Simulation summary

| formula | space group | system | method | remark | result |
|---|---|---|---|---|---|
| TlAlSSe | R3m | - | DFT-r2SCAN | doubtful: the gap is so narrow that the bands may be crossed or inverted | computed band-gap energy 0.13 eV |
| orthorhombic Ag1 Ga1 S4 Zn2 | Pmn2$_1$ | - | DFT-PBEsol | - | directional harmonic mean hole mass ⟨1/m$_h$*⟩⁻¹ 0.448 mₑ |
| monoclinic B1 In1 N4 Sc2 | P2/m | - | PET-MAD-S 1.6 (machine-learned potential) | - | bulk modulus K 107 GPa |
| monoclinic Ge2 N4 Si1 | Cc | - | HSE06@PBE | - | computed band-gap energy 4.12 eV |
| trigonal ordered In$_{0.5}$Ga$_{0.25}$Al$_{0.25}$As | P3m1 | - | MS2 | doubtful: the gap is so narrow that the bands may be crossed or inverted | computed E$_g$^dir 0.099 eV |
| FeNi2Ge | P4/mmm | +1% biaxial strain in the (001) plane | DFT-PBEsol | not the ground state | lattice strain Δd/d$_0$ of the (001) planes -0.952 % |
| vacancy-ordered double perovskite Cs$_2$TeCl$_6$ | - | -1.6% uniaxial strain parallel to [110] | DFT-HSE06 | - | computed E$_g$^dir 3.715 eV |
| trigonal ordered Cd$_{0.5}$Hg$_{0.5}$S$_{0.75}$Se$_{0.25}$ | P3m1 | - | Stillinger-Weber (force field) | without LO-TO splitting | ω$_{max}$(Γ) 367 cm-1 |